Computed values

According to r2SCAN+rVV10, a two-dimensional (2D) nanosheet of monoclinic MnMg2Cl6 in No. 12 (2 ML) has an electron affinity of 3.78 eV.

At the DFT-PBEsol level, the (010) surface of CsNa2F3 in Immm (6.9 Å film) shows an electron affinity of 1.07 eV.

At the DFT-r2SCAN level, the (100) surface of FrRb4H5 in Immm (4.2 Å film) shows an electron affinity of 0.57 eV.

At the DFT-r2SCAN level, orthorhombic HfBa2OS3(010) surface in No. 71 (film 10.0 angstroms in thickness) shows an electron affinity of 2.42 eV.

According to N12, the (110) surface of Sc2CrF8 in C2/m (10.2 Å film) has an electron affinity of 4.75 eV.

According to DFT (LDA), monoclinic ZnCu2SiSSe3(010) surface in No. 8 (film 3.8 angstroms in thickness) has an electron affinity of 3.72 eV.

According to DFT-PBEsol, the (010) surface of AuAlS2 in P2/c (14.1 Å film) has an electron affinity of 4.15 eV.

At the HISS level, Al substituting for Ga (next to 1 Ga, 1 S and 2 Te) in a sheet of Ga3TeSeS (8.33% Al doping) (remark: doubtful: the k-mesh, or the interpolation on it, may be too coarse) shows an electron affinity of 3.39 eV.

At the r2SCAN+D3(BJ) level, the (100) surface of CaBiO2I in I4mm (8.0 Å film) shows an electron affinity of 2.81 eV.

According to DFT-PBEsol, the (010) surface of YAsS in Pnma (3.8 Å film) has an electron affinity of 4.81 eV.

At the AM05 level, rhombohedral Zn2Hg2MgTe5(11-20) surface in No. 160 (film 4.5 angstroms in thickness) shows an electron affinity of 3.13 eV.

At the r2SCAN+D3(BJ) level, a two-dimensional (2D) nanosheet of monoclinic SnGeSe4 in No. 15 (2 ML) shows an electron affinity of 5.57 eV.

At the HSE06+D3 level, a two-dimensional (2D) nanosheet of monoclinic SnSe5 in No. 12 (2 ML) shows an electron affinity of 5.04 eV.

At the DFT-r2SCAN level, tetragonal CrBa2O3F(100) surface in No. 129 (film 7.9 angstroms in thickness) shows an electron affinity of 1.08 eV.

At the DFT-HSE06 level, orthorhombic Cu2SiO3(110) surface in No. 36 (film 14.0 angstroms in thickness) shows an electron affinity of 4.30 eV.

According to r2SCAN+D3(BJ), a two-dimensional (2D) nanosheet of rhombohedral In2S2Se in No. 166 (2 ML) (remark: doubtful: the cells may differ in a second way, such as a distortion that only some of them made, so their differences needn't come from the stated change) has an electron affinity of 5.56 eV.

According to HISS, a (100)-oriented film of NiRb3O2 (around 9 angstroms thick, outermost rubidium swapped out for cesium) has an electron affinity of 1.09 eV.

At the DFT-r2SCAN level, monoclinic Pb3S2I2(110) surface in No. 12 (film 12.3 angstroms in thickness) shows an electron affinity of 3.50 eV.

At the TASK level, a sheet of Na2PdCl6 in R-3 (2 layers) shows an electron affinity of 6.05 eV.

According to r2SCAN+rVV10, trigonal Cd3S2Te(11-20) surface in No. 156 (film 10.7 angstroms in thickness) has an electron affinity of 4.14 eV.

At the DFT-PBEsol level, the (11-20) surface of Al4PAs3 in P3m1 (7.9 Å film) shows an electron affinity of 3.97 eV.

At the DFT-r2SCAN level, the (100) facet of orthorhombic indium tantalate (InTaO4) in No. 65 (film 13.5 angstroms in thickness) shows an electron affinity of 6.09 eV.

According to DFT-PBEsol, the (010) facet of orthorhombic lutetium(III) telluride (Lu2Te3) in No. 70 (film 11.9 angstroms in thickness) has an electron affinity of 4.38 eV.

At the DFT-HSE06 level, the (100) surface of Ga5PAs2Sb2 in I-4m2 (6.2 Å film) shows an electron affinity of 4.59 eV.